DFT results

r²SCAN+rVV10 gives a Cl atom (bonded to Hf; one of 4 alike) of intact adsorbed HfCl4 on Si(100)-(2×1):H with H–Si–Si–H dimers (adsorbate coverage of 0.85 per nm²) a bond length Cl-Hf of 2.32 Å and a height above the adsorbate-free surface's top heavy atom of 4.0 Å.

r²SCAN+rVV10 gives a Cl atom (in Cl3Hf; bonded to Hf) of the adsorbed product of the step HfCl4 → HfCl3* + Cl* on bare W(110) surface (adsorbate coverage of 0.88 per nm²) (remark: the product may have lower forms) a bond length Cl-Hf of 2.34 Å and a height above the adsorbate-free surface's top heavy atom of 4.1 Å.

r²SCAN+rVV10 gives a Cl atom (in Cl3Hf; bonded to Hf; one of 3 alike) of the adsorbed product of the step O-H* + HfCl4 → O-HfCl3* + HCl on AlN(10-10) with 1 ML of OH on Al and 1 ML of H on N (1 ML = one per top-layer atom of that element) (adsorbate coverage of 1.08 per nm²) (remark: the surface is metastable, as it has a lower form; the product may have lower forms) a bond length Cl-Hf of 2.38 Å and a height above the adsorbate-free surface's top heavy atom of 2.0 Å.

r²SCAN+rVV10 gives a Cl atom (in Cl3H2Hf2O3; bonded to Hf; accepting an H bond from O; one of 3 alike) of the adsorbed product of the step Hf-O-H* + HfCl4 → Hf-O-HfCl3* + HCl (earlier: HfCl4 binds at O-H and loses Cl as HCl, then H2O replaces the grafted group's Cl with OH, releasing HCl (three times)) on α-cristobalite SiO2(101) with 4.9 single silanols per nm² (coverage 0.61 per nm²) (remark: the product may have lower forms) a bond length Cl-Hf of 2.41 Å, a hydrogen-bond length from H to its acceptor (accepted from O) of 2.43 Å and a height above the adsorbate-free surface's top heavy atom of 2.0 Å.

r²SCAN+rVV10 predicts that a Cl atom (in Cl3Hf; bonded to Hf; one of 2 alike) of the adsorbed product of the step HfCl4 → HfCl3* + Cl* on bare Pt(111) (coverage 0.94 per nm²) (remark: the program warned about the relaxation's electronic state; the product may have lower forms) has a bond length Cl-Hf of 2.33 Å and a height above the adsorbate-free surface's top heavy atom of 3.5 Å.

r²SCAN+rVV10 gives a Cl atom (in Cl3Hf; bonded to Hf; one of 3 alike) of the adsorbed product of the step O-H* + HfCl4 → O-HfCl3* + HCl on Ge(100)(2×1) with 0.5 ML OH and 0.5 ML H paired on each dimer, with OH confined to one side of the row (adsorbate coverage of 0.78 per nm²) (remark: the product may have lower forms) a bond length Cl-Hf of 2.42 Å and a height above the adsorbate-free surface's top heavy atom of -0.2 Å.

r²SCAN+rVV10 predicts that a Cl atom (bonded to Hf, and to Zn of the surface) of intact adsorbed HfCl4 on bare non-crystalline InGaZnO4 (adsorbate coverage of 0.86 per nm²) (remark: one small patch, and a learned potential made the glass) has a bond length Cl-Hf of 2.54 Å, a bond length Cl-Zn (to the surface) of 2.30 Å and a height above the adsorbate-free surface's top heavy atom of 0.6 Å.

r²SCAN+rVV10 gives a Cl atom (bonded to Hf, and to 2 Mo of the surface) of intact adsorbed HfCl4 on Mo(110) slab with a p(2×1) array of O adatoms in threefold-coordinated hollows (½ monolayer) (adsorbate coverage of 0.89 per nm²) (remark: at best metastable, as a reacted form is lower) a bond length Cl-Hf of 2.57 Å, a shortest bond length Cl-Mo (to the surface) of 2.60 Å, a longest bond length Cl-Mo (to the surface) of 2.89 Å and a height above the adsorbate-free surface's top heavy atom of 1.3 Å.